Calculated properties

With HSE06 on r²SCAN+rVV10 geometries, we obtain for the 180° ferroelectric domain wall parallel to (100) in the polar orthorhombic (Pca2_1) phase of Zr0.75Hf0.25O2 (with the tetragonal pattern kept and the polar layers shifted by half a cell, cations ordered with one Hf in each 12-atom cell) (remark: not checked against measurements) a calculated band gap (of a single domain, on the supercell's k-mesh) of 5.60 eV, a calculated band gap (with the walls, on the supercell's k-mesh) of 5.56 eV, a valence band edge relative to a single domain's of 0.00 eV and a conduction band edge relative to a single domain's of -0.04 eV. Calculations on Ca2HfO4 in the Ruddlesden-Popper structure ((001) film at +2% biaxial strain, space group Pbca) with DD-PBE0 on r²SCAN+rVV10 geometries (remark: not checked against measurements) yield a calculated band gap of 6.62 eV.